A neutral vacant Au site (10-fold site) in Ca3Au8Sn3 (No. 2) (28 atoms per supercell, pure elements as reference) was studied in DFT-LDA (remark: doubtful: it includes the strain energy of another functional's geometry), where its energy of formation equals 1.07 eV. A neutral O vacancy (site 2 of 2) in Ba2RuAlO6 (R-3m) (40-atom cell) was studied in r2SCAN meta-GGA (remark: not the ground state), where its cell spin magnetic moment equals 10 Bohr magnetons and its maximum spin magnetic moment on a single atom equals 1.635 Bohr magnetons. The (010) surface of MnRh3Pt (No. 11) (7.6 Å thick layer) was studied in PET-OMat-S (machine-learned potential) (remark: not the ground state), where its E_surf equals 2.33 J/m2. A neutral vacant Al site in Ag2AlTe3 (No. 9) (36 atoms per supercell, pure elements as reference) was studied in HSE06 hybrid DFT (remark: doubtful: it includes the strain energy of another functional's geometry), where its energy of formation equals 2.98 eV. Within r2SCAN+rVV10, the (001) surface of ScIrO4 (No. 14) (7.0 Å thick layer) is found to have an E_vac − E_VBM of 5.85 eV. A neutral vacant N site (next to 1 Cr, 4 Nb and 1 Ta) in Ta2NbCr5N4 (No. 99) (cell size N_atoms = 48) was studied in r2SCAN meta-GGA (remark: doubtful), where its density of states within about 0.4 eV of the Fermi energy equals 0.340 states/eV per atom, its spin polarisation near the Fermi level equals -6.40 %, its cell spin magnetic moment equals 8.097 Bohr magnetons and its maximum spin magnetic moment on a single atom equals 2.674 Bohr magnetons. In replacing Si in Zr3SiN (No. 63) (1 out of 6) was studied in HSE06 hybrid DFT, where its energy of substitution equals 1.91 eV. Within HSE06 hybrid DFT, a neutral Hg-on-S antisite defect (site 3 of 3) in HgZn3S3Se (No. 160) (cell size N_atoms = 32) is found to have an average outward displacement of the defect's nearest neighbors of 0.177 Å and a largest displacement of a host atom of 0.537 Å.